DFT results

Formula & System & Functional & Remark & C_Q (e²qQ/h) of ¹⁷O [MHz] \\
\hline
a-InGaZnO4 at a low density of 5.53 g/cm³ & O atom (bonded to 1 In, 2 Ga and 1 Zn at 1.94 to 2.23 Å), defect-free, melt-quenched sample 2 & LAK on r²SCAN geometries & such values missed their lab check; a learned potential made the glass & -2.96 \\